First-principles data

* tetragonal KSrNb<sub>2</sub>O<sub>6</sub> [P4/mmm, #123]: r²SCAN with the coupling to phonons Sommerfeld constant from r2SCAN with any spin-orbit coupling correction included 5.18 mJ/(mol K²)
* orthorhombic Mg<sub>2</sub>ZnS<sub>3</sub> [Cmc2<sub>1</sub>, #36]: r²SCAN+rVV10 compression modulus 67 GPa
* orthorhombic RbGd<sub>2</sub>CuSe<sub>4</sub> [Cmcm, #63]: Meep, on r²SCAN with the gap of HSE06 wire-grid polarizer extinction ratio at 365 nm 9.1 dB, pass-axis transmittance of the wire grid at 365 nm 82 %
* BaZnAsF [P4/nmm], start: r²SCAN: G0W0@r²SCAN minimum direct G0W0 band gap (r2SCAN starting point) 1.31 eV, difference between the direct and fundamental band gaps (G0W0 from r2SCAN) 0.00 eV
* tetragonal CaZr(AsO<sub>4</sub>)<sub>2</sub> [I-4m2, #119]: r²SCAN compression modulus 148 GPa
* cubic Zr<sub>4</sub>Os<sub>2</sub>N [Fd-3m, #227]: r²SCAN spin polarization of the current (negative for minority spin) 0.00 %, minimum directional plasma frequency 1.62 eV, max. eigenvalue of the ω<sub>p</sub> tensor 1.62 eV, electron mean free path–resistivity product λρ_0 48.8 10⁻¹⁶ Ω m², resistivity × electron MFP, best axis 48.8 10⁻¹⁶ Ω m², worst-axis ρλ product 48.8 10⁻¹⁶ Ω m²
* trigonal Li<sub>2</sub>ZnS<sub>2</sub> [P3m1, #156]: a fit to the RPA's screening (on r²SCAN's bands) range-separation parameter of the model dielectric function 1.25 Å⁻¹
* triclinic Tl<sub>3</sub>AuO<sub>6</sub> [P-1, #2]: r²SCANh calculated E<sub>g</sub>^dir 0.78 eV, mass density 11.14 g/cm³, energy above the convex hull of competing phases 24 meV per atom
* monoclinic HfSnO<sub>4</sub> [P2/c, #13], temperature: 600, bands: hse06, doping: 19: Boltzmann transport at a constant relaxation time (r²SCAN's bands fitted to HSE06's, with spin-orbit coupling) thermoelectric power from the band structure alone for 10¹⁹ electrons/cm³ at 600 K -305 μV/K, m*<sub>cond</sub> (10¹⁹ electrons/cm³, 600 K) 0.53 m_0, complexity factor at 600 K under 10¹⁹ cm⁻³ electron doping 1.0, power factor S²σ at optimal electron doping at 600 K for a relaxation time of 10 fs 10.7 μW/(cm K²), (S²σ)_max for electron doping along the highest-PF axis (CRTA, τ = 10 fs, T = 600 K) 16.3 μW/(cm K²), thermoelectric power factor (PF) anisotropy ratio, best/worst axis, with electron doping optimized for the best axis (T = 600 K) 11.7
* LaGaOSe2 [Pca21]: HSE06 calculated E<sub>g</sub>^dir 2.61 eV, bandgap calculated with spin–orbit coupling (SOC) 2.46 eV
* Cr2VTe4 [C2/m]: r²SCAN mass density 6.30 g/cm³, energy above the convex hull of competing phases 2 meV per atom, crystal binding energy relative to isolated atoms 3.47 eV per atom, D(E<sub>F</sub>) 0.33 per eV per atom
* Zn3MoN4 [Pmn21]: MPB, on r²SCAN with the gap of HSE06 minimum wavelength for anomalous GVD in a waveguide 661 nm
* Mn6Rh6Ga3Ge [R-3m]: r²SCAN volume per atom 13.8 Å^3/atom
* aragonite calcium carbonate: HSE06 calculated energy band gap 6.22 eV
* Ni2Zn3Ge [Fd-3m]: r²SCAN compression modulus 141 GPa
* hexagonal LaHg<sub>2</sub> [P6/mmm, #191]: r²SCAN+D4, with independent particles imaginary part of the film's refractive index at 365 nm 2.74, n (film, λ = 365 nm) 2.08
* rhombohedral CdGa<sub>4</sub>Bi<sub>4</sub>S [R3m, #160]: r²SCAN+rVV10 r2SCAN BTE mean free path Λ<sub>50</sub> at 50% thermal conductivity accumulation at 300 K 233.9 nm, four-phonon scattering fraction for heat-carrying modes at 300 K from the Boltzmann transport equation with r2SCAN 30.3 %
* tetragonal Hg<sub>3</sub>BeS<sub>4</sub> [I-42m, #121]: r²SCAN, harmonic r2SCAN-calculated lowest optical vibrational frequency at Γ (minus sign for imaginary modes) 28 1/cm, highest optical phonon frequency at the Gamma point calculated with r2SCAN without LO/TO splitting 489 1/cm, r2SCAN frequency of the softest cell-doubling mode (imaginary shown as negative) 22 1/cm, most negative vibrational frequency with the r2SCAN meta-GGA (0 if all frequencies are real) 0 1/cm, highest r2SCAN phonon frequency 512 1/cm, r²SCAN mean phonon frequency 202 1/cm
* triclinic Gd<sub>3</sub>Y<sub>5</sub>O<sub>12</sub> [P1, #1]: r²SCAN, with HSE06's ε∞ highest zone-centre vibrational frequency including the LO shift 617 1/cm
* trigonal InCrTeO<sub>6</sub> [P-31c, #163]: HSE06 (remark: without scattering by spins) lattice contribution to the a-axis thermal conductivity at 300 K (HSE06 + BTE) 18.26 W/m-K, κ<sub>ph</sub>,b (300 K, HSE06 BTE) 18.26 W/m-K, lattice thermal cond. κ<sub>latt</sub> ∥ c (T = 300 K, HSE06, Boltzmann eq.) 13.70 W/m-K, mean lattice contribution to the thermal conductivity at 300 K with all elements monoisotopic (Boltzmann equation, HSE06) 16.91 W/m-K, lattice thermal conductivity along the most conductive direction at 300 K from the Boltzmann transport equation with HSE06 18.26 W/m-K
* tetragonal MgMnTiO<sub>4</sub> [P4<sub>3</sub>22, #95]: r²SCAN+U mass density 4.02 g/cm³, energy above the convex hull of competing phases 40 meV per atom
* triclinic InV<sub>3</sub>O<sub>8</sub> [P1, #1]: r²SCAN+U volume per atom 12.4 Å^3/atom
* orthorhombic ScMoO<sub>4</sub> [Pbcn, #60]: r²SCAN0 formation enthalpy -2.83 eV per atom
* tetragonal SrAu<sub>2</sub>Al<sub>2</sub> (113) [P4/nmm, #129]: r²SCAN E<sub>surf</sub> 1.01 J m-2